Simulation summary

TiN(001)–monoclinic HfO₂(010)–TiN(001) sandwich structure, added O atom (bonded to 5 Ti at 2.09 to 2.22 Å; 2.3 Å into the electrode from the electrode's outer plane) at interstitial O (2.3 Å into the electrode from the electrode's outer plane) in a stack by PBEsol ΔSCF on r²SCAN geometries (remark: atoms' shifts narrowly missed their lab check; one small model of the interface; the stack has a lower, rebuilt form; includes a wider rearrangement of the stack; atoms move off their sites; the shift's zero is unsure by a few tenths of an eV; includes this model's interface dipole) → O 1s core-level shift relative to the mean binding energy 3 to 5.5 Å from the metal in defect-free monoclinic HfO₂(010) -0.27 eV, initial-state term of ΔE_B(O 1s) relative to the mean E_B at 3–5.5 Å from the metal in defect-free monoclinic HfO₂(010) 0.50 eV, final-state contribution to the O 1s core-level shift relative to the average line 3 to 5.5 Å from the metal in defect-free monoclinic HfO₂(010) -0.77 eV
amorphous oxide of Ga and Zn in the atomic ratio 1:1, O atom (neighbours Ga at 1.81 Å (which has 4 O), Zn at 1.90 Å (4 O), Zn at 1.99 Å (4 O)), quenched sample no. 6, free of defects by r²SCAN ΔSCF (remark: not checked against measurements; a learned potential made the glass) → ΔE_B(O 1s) with respect to the pristine-film O average -0.13 eV
amorphous SiO₂/amorphous InGaZnO₄ heterostructure, O atom (bonded to 2 Zn at 1.98 to 2.00 Å and 2 In at 2.19 Å; 2.7 Å from the defect's centre; 6.4 Å into the amorphous InGaZnO4 from the interface) at interstitial O (charge -2; 4.4 Å into the amorphous InGaZnO4 from the interface) in a stack by r²SCAN ΔSCF on HSE06 geometries (remark: atoms' shifts narrowly missed their lab check; one small model of the interface; atoms move off their sites; not converged with the cell's size) → O 1s core-level shift relative to the same atom in the defect-free structure -0.52 eV
non-crystalline In–Ga–Zn oxide with [In]:[Ga]:[Zn] = 1:1:2, O atom (neighbours Ga at 1.83 Å (which has 4 O), Zn at 1.91 Å (4 O), In at 2.31 Å (6 O); 2.6 Å from the defect) at interstitial H (charge -1; as H on metal; nearest metals Zn at 1.6 Å, Zn at 1.9 Å, Ga at 2.5 Å, Zn at 2.6 Å and Ga at 3.0 Å) by HSE06 ΔSCF on r²SCAN geometries (remark: not checked against measurements; a learned potential made the glass; usually not the lowest form at this charge; without the cell's charged background, about 0.2 eV higher per unit of positive charge) → ΔE_B(O 1s) with respect to the pristine-film O average -0.82 eV
Al2O3 on Si(001), O atom (bonded to 2 Si at 1.72 to 1.75 Å and 1 Al at 1.99 Å; 5.5 Å from the defect's centre; 0.1 Å into the amorphous Al2O3 from the interface) at interstitial H (charge +1; 1.5 Å into the amorphous Al2O3 from the interface) in a stack by PBEsol ΔSCF on HSE06 geometries (remark: atoms' shifts narrowly missed their lab check; one small model of the interface) → O 1s core-level shift relative to the same atom in the defect-free structure 0.27 eV, initial-state contribution to the O 1s core-level shift relative to the same atom without the defect 0.27 eV, O 1s ΔBE, final-state part (with defect minus without, same atom) 0.00 eV
amorphous ZrO₂/amorphous SiO₂ heterostructure, O atom (bonded to 3 Zr at 2.06 to 2.13 Å; 2.6 Å from the defect's centre; 2.1 Å into the amorphous ZrO2 from the interface) at interstitial H (charge -1; 0.4 Å into the amorphous SiO2 from the interface) in a stack by PBEsol ΔSCF on HSE06 geometries (remark: atoms' shifts narrowly missed their lab check; one small model of the interface; includes a wider rearrangement of the stack) → core-level shift (CLS) of O 1s from its mean binding energy inside the pristine (defect-free) amorphous ZrO₂ 0.05 eV, oxygen 1s chemical shift excluding final-state screening, referred to the average photoemission line inside the amorphous ZrO₂ film without the defect -0.01 eV, total minus initial-state O 1s BE shift, both measured from the mean line inside the amorphous ZrO₂ with the defect absent 0.06 eV
Ga₂O₃ in the amorphous state, O atom (neighbours Ga at 1.83 Å (which has 4 O), Ga at 1.89 Å (5 O), Ga at 2.14 Å (5 O); 1.59 Å from the defect) at an O vacancy (charge +2; the missing O was bonded to 3 Ga; nearest metals Ga at 1.4 Å, Ga at 2.0 Å, Ga at 2.3 Å, Ga at 2.7 Å and Ga at 3.3 Å) by LAK ΔSCF on r²SCAN geometries (remark: not checked against measurements; a learned potential made the glass; without the cell's charged background, about 0.2 eV higher per unit of positive charge) → ΔE_B(O 1s) with respect to the pristine-film O average -0.68 eV
α-cristobalite SiO₂(101) with 4.9 Q³ silanols/nm², O atom (in CrHO3; bonded to Cr; one of 2 alike) of the adsorbed product of the step O-CrO2Cl* + H2O → O-CrO2(OH)* + HCl (earlier: CrO2Cl2 binds at O-H and loses Cl as HCl), surface concentration Γ = 0.61 nm⁻² by r²SCAN ΔSCF on r²SCAN+rVV10 geometries (remark: not checked against measurements; the product may have lower forms; less sure, as electrons probably drifted into a level that the hole pulls down) → O 1s XPS chemical shift referenced to the O atom bonded to Cr in the free CrO₂Cl₂ molecule -1.56 eV, electronic relaxation part of the oxygen 1s XPS shift, referenced to O attached to Cr in CrO₂Cl₂ vapour -0.66 eV
bare monoclinic-phase HfO₂ (001) substrate, O atom (bonded to Ru, and to 2 Hf of the surface; one of 2 alike) of intact adsorbed RuO4, surface concentration Γ = 0.95 nm⁻² by r²SCAN ΔSCF on r²SCAN+rVV10 geometries (remark: not checked against measurements; the surface is metastable, as it has a lower form; a bond of the surface opens) → O 1s XPS chemical shift referenced to the O atom bonded to Ru in the free RuO₄ molecule -2.83 eV, initial-state component of the O 1s binding energy shift with respect to O bound to Ru in gaseous RuO₄ -1.38 eV, electronic relaxation part of the oxygen 1s XPS shift, referenced to O attached to Ru in RuO₄ vapour -1.45 eV
amorphous oxide of In and Zn in the atomic ratio 1:2, O atom (neighbours Zn at 1.96 Å (which has 4 O), Zn at 1.99 Å (4 O), In at 2.17 Å (6 O), In at 2.21 Å (5 O); 2.61 Å from the defect) at interstitial H (charge -1; as H on metal; nearest metals Zn at 1.8 Å, In at 2.0 Å, Zn at 2.8 Å, Zn at 3.0 Å and In at 3.0 Å) by LAK ΔSCF on r²SCAN geometries (remark: not checked against measurements; a learned potential made the glass; usually not the lowest form at this charge; without the cell's charged background, about 0.2 eV higher per unit of positive charge) → ΔE_B(O 1s) with respect to the pristine-film O average -0.58 eV
non-crystalline In–Ga–Zn oxide with [In]:[Ga]:[Zn] = 1:3:2, O atom (neighbours Ga at 1.84 Å (which has 4 O), Zn at 1.90 Å (4 O), Zn at 1.91 Å (4 O); 3.25 Å from the defect) at an O vacancy (charge 0; the missing O was bonded to 2 In and 1 Ga; nearest metals In at 1.3 Å, In at 1.8 Å, Ga at 2.9 Å, Zn at 3.3 Å and Zn at 3.5 Å) by LAK ΔSCF on r²SCAN geometries (remark: not checked against measurements; a learned potential made the glass) → ΔE_B(O 1s) with respect to the pristine-film O average -0.12 eV
amorphous ZrO₂/amorphous Al₂O₃ heterostructure, O atom (bonded to 4 Al at 1.78 to 2.16 Å; 4.9 Å from the defect's centre; 3.3 Å into the amorphous Al2O3 from the interface) at interstitial H (charge +1; 1.8 Å into the amorphous Al2O3 from the interface) in a stack by PBEsol ΔSCF on HSE06 geometries (remark: atoms' shifts narrowly missed their lab check; one small model of the interface; includes this model's interface dipole) → core-level shift (CLS) of O 1s from its mean binding energy inside the pristine (defect-free) amorphous ZrO₂ 1.47 eV, oxygen 1s chemical shift excluding final-state screening, referred to the average photoemission line inside the amorphous ZrO₂ film without the defect 0.41 eV, total minus initial-state O 1s BE shift, both measured from the mean line inside the amorphous ZrO₂ with the defect absent 1.06 eV
β-Si₃N₄(101̄0) (4.5 NH₂/nm², 4.5 NH/nm²), O atom (bonded to N and Si of the surface) of adsorbed atomic O, surface concentration Γ = 0.76 nm⁻² by PBEsol ΔSCF on r²SCAN+rVV10 geometries (remark: not checked against measurements; at best metastable, as a reacted form is lower; a bond of the surface opens; less sure, as electrons probably drifted into a level that the hole pulls down) → oxygen 1s core-electron binding energy shift (ΔCEBE) from O bonded to 2 H in gaseous H₂O -3.42 eV
rock-salt MgO, Ga–H defect pair (Ga_Mg–Hᵢ), charge -2, atom: O with 5 Mg at 1.90 to 2.24 Å and 1 Ga at 2.32 Å, 2.1 Å from the defect by PBEsol ΔSCF on r²SCAN geometries (remark: such values missed their lab check) → O 1s BE shift vs. pristine crystal -1.94 eV
amorphous La₂O₃/amorphous HfO₂ heterostructure, O atom (bonded to 3 La at 2.31 to 2.36 Å; 3.9 Å from the defect's centre; 6.3 Å into the amorphous La2O3 from the interface) at an O vacancy (charge +2; 3.5 Å into the amorphous La2O3 from the interface) in a stack by PBEsol ΔSCF on HSE06 geometries (remark: atoms' shifts narrowly missed their lab check; one small model of the interface; includes a wider rearrangement of the stack) → core-level shift (CLS) of O 1s from its mean binding energy inside the pristine (defect-free) amorphous La₂O₃ 0.02 eV, oxygen 1s chemical shift excluding final-state screening, referred to the average photoemission line inside the amorphous La₂O₃ film without the defect 0.07 eV, total minus initial-state O 1s BE shift, both measured from the mean line inside the amorphous La₂O₃ with the defect absent -0.05 eV
amorphous In-Ga-Zn oxide (In:Ga:Zn = 1:4:1), O atom (of a hydroxyl; neighbours Ga at 1.94 Å (which has 5 O), Ga at 1.95 Å (5 O); H at 0.969 Å; 0.97 Å from the defect) at interstitial H (charge +1; as a hydroxyl; nearest metals Ga at 2.5 Å, Ga at 2.6 Å, Ga at 2.6 Å, Ga at 3.1 Å and Ga at 3.2 Å) by LAK ΔSCF on r²SCAN geometries (remark: a learned potential made the glass; without the cell's charged background, about 0.2 eV higher per unit of positive charge) → ΔE_B(O 1s) with respect to the pristine-film O average 1.15 eV